Simulation summary

Task: estimate the HSE06 result for a Ga dangling bond (backed by three N) with added H near the interface of SiO2 on the polar faces of GaN (in the GaN, 0.7 Å away from interface 1 with SiO2, gallium face (0001)) (remark: one site in one model; a lower structure may be missing; the passivant doesn't stay bonded at the defect; the defect moves or rebonds away from this site; its depth differs with its charge; this method missed its lab check).
Answer: transition level above valence band of GaN (+2/0) 1.61 eV

Q: What does r2SCAN give for a Ga vacancy near the interface of Al2O3 on GaN(0001) (GaN side of interface 1, the Ga-face (0001) of GaN facing Al2O3, 6.1 Å in, 4 N neighbours) (remark: one site in one model; the same calculation in HSE06 missed its lab check)?
A: The transition level above valence band of GaN (0/-1) is 0.96 eV and the transition level above valence band of GaN (-1/-2) is 1.33 eV.